DFT results

PdIr5 [#164] by PBEsol => density of states within about 0.2 eV of the Fermi level 1.013 states/eV per atom
Ti4IrCo [P4/mmm] by r2SCAN => density of states within about 0.2 eV of the Fermi level 0.582 states/eV per atom, spin polarisation near the Fermi level 3.55 %, largest spin moment on one atom 1.227 μB
PdAuIn2 [Fm-3m], (110) surface, 7.0 Å film by r2SCAN+rVV10 => density of states within about 0.2 eV of the Fermi level 0.295 states/eV per atom
(100) PtIrLaSi2 surface [#129], 4.2 Å film by vdW-DF-cx => density of states within about 0.2 eV of the Fermi level 0.859 states/eV per atom
(001) Zr2MgN3 surface [#62], 9.5 Å film by r2SCAN => density of states within about 0.2 eV of the Fermi level 0.260 states/eV per atom
Pt5Au4 [I4/mmm] by PBEsol => density of states within about 0.2 eV of the Fermi level 0.779 states/eV per atom
(100) CrP2 surface [#12], 10.6 Å film by LDA => density of states within about 0.2 eV of the Fermi level 0.490 states/eV per atom
GaNi2Mg, (110)-cut slab, about 8 Å thick, with Al for the outermost Ga by HSE06 (remark: doubtful) => density of states within about 0.2 eV of the Fermi level 0.341 states/eV per atom
MgLaPt2Al2 [P-3m1], (10-10) surface, 11.4 Å film by PBEsol => density of states within about 0.2 eV of the Fermi level 0.664 states/eV per atom
MgSc5Se6 [C2/m], (010) surface, 17.2 Å film by HSE06 => density of states within about 0.2 eV of the Fermi level 0.434 states/eV per atom
(110) Zn4Ag3Co surface [#123], 8.0 Å film by HSE06 => density of states within about 0.2 eV of the Fermi level 0.297 states/eV per atom, largest spin moment on one atom 1.907 μB
(11-20) ZnPd2Mg6 surface [#164], 9.2 Å film by PBEsol (remark: doubtful) => density of states within about 0.2 eV of the Fermi level 0.384 states/eV per atom